* Y2BeAl2O7 [P-421m]: r²SCAN shear modulus 72 GPa, Young's modulus of elasticity 184 GPa
* TiGeMoS$_4$ [P3m1]: r2SCAN+rVV10 formation energy from the elements -0.93 eV per atom
* LuCr$_2$Ga$_4$ intermetallic [I4/mmm], (001) face: PBEsol specific surface energy 1.50 J/m^2
* NbMo2Mn2C [P41212]: r²SCAN volume 13.8 Å^3/atom
* copper cobalt scandium oxide CuCoSc$_2$O$_5$ [P3m1]: r2SCAN+U density 4.60 g/cm3, energy above the lowest-energy combination of other phases 117 meV/atom
* MoGa2B [P-1]: r²SCAN magnetic moment per atom 0.00 μ_B/atom
* barium molybdenum oxide BaMo$_2$O$_6$ [P4/mmm]: r²SCAN calculated band gap E$_g$ 0.00 eV
* YPSe$_3$ [Pna2$_1$]: r2SCAN+rVV10 magnetic moment per atom 0.00 μ_B/atom
* copper oxide CuO [I4$_1$/acd]: r2SCAN+U density 6.79 g/cm3, energy above the lowest-energy combination of other phases 56 meV/atom; vs expt.: CuO (tenorite, C2/c): density 6.5 g/cm³
* GeMo$_2$O$_7$ [P2$_1$/c]: r2SCAN+rVV10 formation energy from the elements -2.02 eV per atom
* LiVOF$_3$ [P$\bar{1}$]: r2SCAN+U+rVV10 density 2.89 g/cm3, energy above the lowest-energy combination of other phases 142 meV/atom, electronic density of states at the Fermi level N(E$_F$) 0.33 per eV per atom
* nickel aluminum oxide NiAl$_3$O$_6$ [R3]: r2SCAN+U density 4.52 g/cm3, energy above the lowest-energy combination of other phases 66 meV/atom
* LiPbNdIrO$_6$ [P2$_1$]: r2SCANh density 8.75 g/cm3
* LuMnBO5 [P21/c]: r2SCAN+U density 6.40 g/cm3
* nickel chromium oxide NiCrO$_4$ [Cmcm]: r2SCAN+U compression modulus 85 GPa
* bismuth vanadium technetium oxide BiVTcO$_6$ [P1], (10$\bar{1}$) face: r²SCAN specific surface energy 0.64 J/m^2